PdAu in R$\bar{3}$m
functional: DFT (LDA)
remark: doubtful
density of states N(E) averaged over approximately E$_{F}$ ± 0.2 eV: 0.641 states/eV per atom

Ir4ZnAlB4 in C2/m, (110) surface, 11.3 Å film
functional: DFT-PBE
density of states N(E) averaged over approximately E$_{F}$ ± 0.2 eV: 0.467 states/eV per atom

FeCrSi2 in P21, (001) surface, 13.5 Å film
functional: DFT-PBEsol
density of states N(E) averaged over approximately E$_{F}$ ± 0.2 eV: 0.788 states/eV per atom
electron spin polarization in an energy window around E$_{F}$: -1.72 %
largest atomic spin magnetic moment: 1.716 μ_B

Fe4Co in C2/m, (100) surface, 6.9 Å film
functional: DFT-PBEsol
remark: doubtful
density of states N(E) averaged over approximately E$_{F}$ ± 0.2 eV: 1.950 states/eV per atom